DFT results

Within rev-vdW-DF2, the reaction HfCpCl* → HfCl* + (Cp)* on Si-terminated HfSi(210) (axes b < c < a) (remark: a much lower path may exist) is found to have a Hf-C distance in the transition state (breaking bond) of 3.25 Å, a magnitude of the transition state's imaginary frequency (rigid slab) of 71 cm-1, a net Bader charge on the adsorbate in the transition state of -0.06 e and a zero-point correction to the forward barrier of -0.05 eV.
In-site Hf near the a-HfO2/a-In2O3 interface (6.6 Å from interface 1 in a-In2O3, coordinated by 6 O) was studied in r2SCAN meta-GGA (remark: one site in one model; shallow levels aren't counted), where its stable charge across the gap of amorphous In2O3 equals 1 e.
A titanium-on-gallium substitution in GaP (charge 0, spin 1/2, about D2 symmetry, nucleus: P with 4 Ga at 2.36 Å, 5.95 Å from the atom with the most spin, mean of 4 alike) was studied in r2SCAN on HSE06 geometries, where its net spin on the atom (in its Voronoi cell) equals 0.001 electrons.
The complex formed by a boron-on-magnesium substitution and a titanium-on-magnesium substitution in MgO (charge +2, spin 1/2, about C1 symmetry, nucleus: B with 3 O at 1.40 Å and 3 Mg at 2.43 Å, part of the defect, 3.67 Å from the atom with the most spin) was studied in HSE06 hybrid DFT (remark: in a test radical the isotropic part was over 25% off the all-electron value), where its principal ¹¹B hyperfine value (smallest in size) equals -0.45 MHz, its principal ¹¹B hyperfine value (middle in size) equals -0.50 MHz, its principal ¹¹B hyperfine value (largest in size) equals 1.03 MHz and its core-polarization part of the isotropic ¹¹B hyperfine coupling equals 0.00 MHz.
The complex formed by a boron-on-aluminum substitution and a gallium-on-aluminum substitution in AlN (charge +1, C1 symmetry, local vibrational mode: the highest of 2) was studied in PBEsol at r2SCAN's lattice, where its harmonic wavenumber equals 965 cm-1.
Within PBEsol on r2SCAN geometries, a lanthanum-on-aluminum substitution in cubic AlMo3 (space group Pm-3n) (remark: not checked against measurements) is found to have a solution energy (against bulk La and bulk Al) of 5.18 eV.
Within r2SCAN meta-GGA, S diffusion along the coincidence interface between Rh (111) and the O-terminated (0001) face of α-quartz SiO2 (commensurate 13:4 interface supercell, rotated 13.9°, SiO2 strained -1.5%/-1.5%) (remark: this method missed its lab check; an idealized interface) is found to have a migration barrier of the pair of substitutional S and a vacancy on Rh sites (along [-101]) of 2.36 eV, a migration barrier of the pair of substitutional S and a vacancy on Rh sites (along [1-21]) of 2.36 eV, a migration barrier of the S interstitial or interstitialcy (along [-101]) of 0.94 eV and a migration barrier of the S interstitial or interstitialcy (along [1-21]) of 0.94 eV.
Within r2SCAN meta-GGA, diffusion of the pair of substitutional As and a vacancy on Si sites along the (114)[1-10] symmetric tilt grain boundary in C11b WSi2 (remark: not checked against measurements) is found to have a migration barrier (along [1-10]) of 1.98 eV, a migration barrier (along [22-1]) of 3.05 eV, a migration barrier in the easiest direction minus the bulk's of 0.98 eV and a migration barrier in the easiest direction minus the bulk's, plus the segregation energy of -1.17 eV.
Interstitial Pt in 4H-SiC (space group P63mc) (4H polytype, charge +1, spin 1/2, about C1 symmetry, nucleus: Pt with 3 C at 1.93 to 2.18 Å and 4 Si at 2.14 to 2.53 Å, part of the defect, 1.93 Å from the atom with the most spin) was studied in HSE06 hybrid DFT (remark: transition-metal guests' couplings missed their lab check; much of the isotropic part may be the PAW potential's error; the orbital term is left out, and may be large), where its principal ¹⁹⁵Pt hyperfine value (smallest in size) equals -258 MHz, its principal ¹⁹⁵Pt hyperfine value (middle in size) equals -386 MHz, its principal ¹⁹⁵Pt hyperfine value (largest in size) equals -593 MHz and its core-polarization part of the isotropic ¹⁹⁵Pt hyperfine coupling equals -321 MHz.
The complex formed by a magnesium-on-aluminum substitution and a nitrogen-on-oxygen substitution in α-Al2O3 (space group R-3c) (charge -1, spin 1/2, about C1 symmetry, nucleus: Al with 5 O at 1.88 to 1.97 Å and 1 N at 1.96 Å, 1.96 Å from the atom with the most spin) was studied in HSE06 hybrid DFT (remark: the isotropic part lacks core polarization), where its principal ²⁷Al hyperfine value (smallest in size) equals -11.3 MHz, its principal ²⁷Al hyperfine value (middle in size) equals -16.0 MHz and its principal ²⁷Al hyperfine value (largest in size) equals -16.1 MHz.
Within DFT-LDA, a parallel bilayer of GaSe-type AlSe on SnS2 in AbC BccB stacking (anion positions in capital letters, lowest plane first, strained to remove the lattice mismatch) (remark: not checked against measurements) is found to have a valence band maximum relative to the vacuum above of -5.996 eV and a conduction band minimum relative to the vacuum above of -5.345 eV.
The reaction O(surface) + 1/2 S2(g) → S(surface) + 1/2 O2(g) on initially clean amorphous InGaZnO4 with 7.7 O atoms per nm² replaced by S (periodic surface cell, 1.16 nm² in area) was studied in HSE06//r2SCAN+rVV10 (remark: not checked against measurements; a rebuilt layer, which a real surface needn't reach; one patch of a glass that a learned potential made; the slab may be too thin), where its mean reaction energy (from zero up to this coverage) equals 0.63 eV.